| Formula | Space group | Case | Theory | Remark | Result |
|---|---|---|---|---|---|
| In4Ga3P3As4 | Cm, #8 | neutral P(Ga) (site 1 of 3), 42 atoms per supercell | vdW-DF-C09 | doubtful | M_tot per cell 0.186 μ_B; highest spin moment of any atom 0.045 μ_B |
| CrV2MoO6 | R3, #146 | Al(Mo), sublattice concentration 1/4 | r2SCAN+rVV10 | not the ground state; doubtful | M_tot per cell 19 μ_B; highest spin moment of any atom 2.454 μ_B |
| CaMn2I6 | P-31m, #162 | Se(I), sublattice concentration 1/18 | DFT (r2SCAN) | - | M_tot per cell 29 μ_B; highest spin moment of any atom 4.638 μ_B |
| Sc4In3N7 | Imm2, #44 | O(N) (site 3 of 7), sublattice concentration 1/14 | r2SCAN+D3(BJ) | doubtful | M_tot per cell 0.125 μ_B; highest spin moment of any atom 0.015 μ_B |
| KScS2 | R-3m, #166 | P(S), sublattice concentration 1/14 | DFT (PBEsol) | doubtful: the moment doesn't fit the electron count, so bands are partly filled on this k-mesh | M_tot per cell 0.556 μ_B; highest spin moment of any atom 0.215 μ_B |
| Sr3InCrO6 | R-3c, #167 | Tl(In), sublattice concentration 1/4 | DFT (r2SCAN) | not the ground state | M_tot per cell 12 μ_B; highest spin moment of any atom 2.543 μ_B |
| Cs2MnZnF6 | Fm-3m, #225 | In(Zn), sublattice concentration 1/4 | WC | - | M_tot per cell 19 μ_B; highest spin moment of any atom 4.640 μ_B |
| NaCl-type SnTe | - | rhenium-for-tin substitution, 1 out of 16 | DFT (PBEsol) | doubtful | M_tot per cell 1.001 μ_B |
| chalcopyrite copper gallium diselenide | - | Hf(Ga), with 25% hafnium | rSCAN | - | M_tot per cell 0.956 μ_B; highest spin moment of any atom 0.427 μ_B |
| BaCaMnTe3 | Cmcm | neutral Mn-on-Te antisite (6-fold site), 36-atom cell | DFT (r2SCAN) | not the ground state | M_tot per cell 33 μ_B; highest spin moment of any atom 4.455 μ_B |
| Rb2SiH5F | I4mm, #107 | neutral V(H) (site 1 of 2), 36 atoms per supercell | DFT (PBEsol) | - | M_tot per cell 0.999 μ_B; highest spin moment of any atom 0.125 μ_B |
| trigonal GST-147 | - | Mo(Sb) (site 2 of 2), sublattice concentration 1/12 | DFT-LDA | - | M_tot per cell 3.001 μ_B; highest spin moment of any atom 1.934 μ_B |